DFT results

[DFT-r2SCAN] La1 Ni1 Sc2 in P4/mmm, Co_Ni, 1/8 substitution: density of states within about 0.4 eV of the Fermi level = 1.043 states/eV per atom
[DFT-HSE06] BaFeP in P4/nmm: density of states within about 0.4 eV of the Fermi level = 0.543 states/eV per atom
[MACE-MPA-0+D3(BJ) (machine-learned potential)] (100)-oriented ordered Sn0.5Ge0.5O2 surface in Pmmm, 7.6 Å thick film: surface energy = 1.9 J/m2
[DFT-HSE06] chalcopyrite MgSnSb2, Ca_Mg, 1/10 substitution: substitution energy = -0.4 eV
[optPBE-vdW] Nb8 Ni3 Pt1 in C2/m: volume = 16 Å³/atom
[DFT-PBEsol] Zn3V2O8 in Cmce, Fe substituting for Zn (site 1 of 2), 1 in 6: net spin moment of the cell = 4 μB, largest spin moment on one atom = 3.326 μB
[DFT-HSE06] C1 N5 Ta2 W4 in P3m1, neutral V_N (site 5 of 5), 48 atoms/cell: density of states within about 0.4 eV of the Fermi level = 0.318 states/eV per atom
[HSE06+D3] TiMo2S3Se3 in Cm: lattice constant a = 12.71 Å, lattice constant b = 3.250 Å, lattice constant c = 9.933 Å, density = 5.484 g/cm³, mean distance to the nearest neighbour = 2.413 Å, β of the conventional cell = 122.3 °
[DFT-r2SCAN] Hf1 S4 Sc2 in Cmmm: lattice constant a = 7.392 Å, lattice constant b = 10.27 Å, lattice constant c = 3.636 Å
[optB88-vdW] Cr1 Mo3 Nb4 in P4/mmm, Zr_Nb (8-fold site), 1/16 substitution: density of states within about 0.4 eV of the Fermi level = 0.847 states/eV per atom
[HISS] Ru6 Ta1 Ti5 in Immm, neutral Ru_Ti (site 1 of 3), 24 atoms/cell: density of states within about 0.4 eV of the Fermi level = 0.266 states/eV per atom
[DFT-HSE06] (101)-oriented Pd1 Rh2 Si2 surface in P4/mbm, 10.3 Å thick film: density of states within about 0.2 eV of the Fermi level = 0.307 states/eV per atom